DFT results

When tetragonal InCuGeS₄ [I4̄] is calculated with DFT-r2SCAN, the long-wavelength refractive index (mean over directions) is 2.583.